Calculations on adsorbed BHF on Rh(100) with rev-vdW-DF2 (remark: some starts fell apart, so it may be short-lived) yield a shortest B-Rh distance (adsorbate B, surface Rh) of 2.16 Å, an intra-adsorbate B–H bond length of 1.23 Å and an intra-adsorbate B–F bond length of 1.35 Å.